Computed values

Within r2SCAN, ordered Hf0.5Zr0.5Si (space group Pmc2_1) is found to have a DOS near EF (about ±0.4 eV) of 0.269 states/eV per atom and an energy relative to the composition-weighted average of HfSi and ZrSi in their Pnma forms of 1.851 meV per atom.

Within PBEsol, Ir4CuNi3 (space group Fmm2) is found to have an average volume per atom of 12.6 Å^3/atom.

The (001) facet of Ag4 In2 Zn1 (space group C2/m) (14.6 Å thick layer) was studied in PBEsol (remark: doubtful), where its DOS near EF (about ±0.2 eV) equals 0.319 states/eV per atom.

Within PBEsol, the (001) facet of Au2 Y1 (space group I4/mmm) (8.9 Å thick layer) is found to have a workfunction of 4.79 eV.

A Bi atom occupying a Sb lattice site (5-fold site) in Mg1 Pd4 Sb3 Sr2 (space group P-4m2) (6.67% Bi substitution) was studied in r2SCAN+SOC, where its DOS near EF (about ±0.4 eV) equals 0.411 states/eV per atom.

Within HSE06, the (11-20) facet of C2 Ge2 Nb3 Ti1 (space group P3m1) (4.7 Å thick layer) (remark: doubtful: it includes the strain energy of another functional's geometry) is found to have a surface formation energy of 2.36 J m⁻².

ordered Ge1.5Si15.5Ga (space group Fmm2) (intermediate defect pair) was studied in TM (remark: doubtful: it includes the strain energy of another functional's geometry), where its pair binding energy (negative = bound) equals -0.015 eV.

The (100) facet of Cs2 F4 V1 (space group I4/mmm) (6.3 Å thick layer) was studied in r2SCAN+D3(BJ)-ATM (remark: not the ground state), where its ionization energy equals 1.33 eV.

The (001) facet of Ag1 Mg1 Sr1 (space group Pnma) (8.8 Å thick layer) was studied in r2SCAN, where its surface formation energy equals 0.67 J m⁻².

Within BEEF-vdW, Co3 Ir1 Ni2 Rh2 (space group C2/m) is found to have a DOS near EF (about ±0.4 eV) of 1.398 states/eV per atom, an electron spin polarization in an energy window around EF of -31.43 % and a maximum site-projected spin moment of 1.683 μ_B.

A neutral Al-on-Fe antisite defect in Al8 Fe4 Tb1 (space group I4/mmm) (26-atom host supercell, chemical potentials taken from the elemental phases) was studied in MACE-MPA-0 (machine-learned potential), where its energy of formation equals 0.54 eV.

La2 O5 Se2 Ta2 (space group I4/mmm) was studied in PBEsol (remark: doubtful: the average over energy may be far from the value at the Fermi level itself, and can even change the other way), where its DOS near EF (about ±0.4 eV) equals 0.338 states/eV per atom.

As1 Ba1 Bi1 Ca1 Cd1 (space group Cmc2_1) was studied in SevenNet-0 (machine-learned potential), where its bulk modulus K equals 25 GPa.

A neutral In-on-As antisite defect (site 2 of 4) in Al1 As4 In5 Sb2 (space group P3m1) (36-atom host supercell, chemical potentials taken from the elemental phases) was studied in r2SCAN, where its energy of formation equals 2.42 eV.

Within PBEsol, the (10-10) facet of Mg1 Sc2 Y1 Zn4 (space group R-3m) (6.8 Å thick layer) is found to have a workfunction of 3.50 eV.

Within PET-MAD-S 1.6 (machine-learned potential), Ag1 In2 Sr1 (space group R-3m) (remark: without LO-TO splitting) is found to have a highest phonon wavenumber at q = 0 (without LO–TO splitting) of 145 cm⁻¹.

Within r2SCAN, a Sn atom occupying an In lattice site (site 1 of 5) in Ag1 Ba2 In7 (space group C222) (substitution level 1/21) is found to have a unit-cell parameter a of 6.931 Å, a unit cell dimension b of 6.954 Å, a length of lattice vector c of 12.16 Å, an avg. dopant–NN distance (4 neighbors) of 2.919 Å and a volume change per atom of 0.041 %.

A neutral Fe vacancy in Sr3ZrFe2O9 (space group P-3m1) (45-atom cell, from the pure elements) was studied in r2SCAN+rVV10 (remark: doubtful: it includes the strain energy of another functional's geometry), where its energy of formation equals 7.27 eV.

Within PBEsol+DMFT, the (100) facet of Co4 Ni1 (space group C2/m) (7.1 Å thick layer) is found to have a highest long-lived on-site d-electron moment in the paramagnetic (PM) phase of 1.397 μ_B, a max. instantaneous d moment of 1.803 μ_B and a quasiparticle mass renormalization of 2.913.

A neutral N-on-C antisite defect (site 1 of 2) in C2 Hf1 N2 Ti7 (space group Pmm2) (36-atom host supercell, chemical potentials taken from the elemental phases) was studied in PET-OMat-S (machine-learned potential), where its energy of formation equals -2.09 eV.

Within r2SCAN+rVV10, a Pb atom occupying a Mo lattice site in C1 Mo2 (space group P-31m) (substitution level 1/18) is found to have a ΔE_sub of 4.10 eV.

Within PBEsol, MgSnN2 (space group I-42d) (remark: doubtful) is found to have a static εr of 10.5.

Within rMS-RPBEl, the (100) surface of AuCu2Zn (space group I4/mmm) (5.6 Å film) is found to have a workfunction of 4.41 eV.

Si substituting for Se in zinc-blende BeSe (space group F-43m) (1 in 27) was studied in LDA (remark: doubtful: the moment doesn't fit the electron count, so bands are partly filled on this k-mesh), where its net magnetic moment of the simulation cell (spin only) equals 1.864 μ_B and its maximum site-projected spin moment equals 0.342 μ_B.